Ag2Au3S3 (C2) by r2SCAN+rVV10 → absorption of a small sphere in water (400 to 700 nm) 6.3 μm²/μm³, absorption of a small sphere in water (700 to 1350 nm) 6.3 μm²/μm³
tetragonal Ca$_2$IrAg (No. 123) by r2SCAN → absorption of a small sphere in water (400 to 700 nm) 32 μm²/μm³, absorption of a small sphere in water (700 to 1350 nm) 3.6 μm²/μm³
Ti5MnGa2 (I4/mmm) by r2SCAN → absorption of a small sphere in water (400 to 700 nm) 12 μm²/μm³, absorption of a small sphere in water (700 to 1350 nm) 4.3 μm²/μm³
tetragonal La$_2$PdCuAs$_2$O$_2$ (No. 115) by r2SCAN → absorption of a small sphere in water (400 to 700 nm) 8.3 μm²/μm³, absorption of a small sphere in water (700 to 1350 nm) 16 μm²/μm³
face-centered cubic potassium metal by r2SCAN → absorption of a small sphere in water (400 to 700 nm) 88 μm²/μm³, absorption of a small sphere in water (700 to 1350 nm) 11 μm²/μm³
monoclinic Ir$_2$Ge$_5$ (No. 15) by r2SCAN → absorption of a small sphere in water (400 to 700 nm) 11 μm²/μm³, absorption of a small sphere in water (700 to 1350 nm) 6.3 μm²/μm³
La2CoGa (Cmcm) by r2SCAN → absorption of a small sphere in water (400 to 700 nm) 17 μm²/μm³, absorption of a small sphere in water (700 to 1350 nm) 4.7 μm²/μm³
La5Ir2AuIn2 (P4/mbm) by r2SCAN → absorption of a small sphere in water (400 to 700 nm) 17 μm²/μm³, absorption of a small sphere in water (700 to 1350 nm) 5.4 μm²/μm³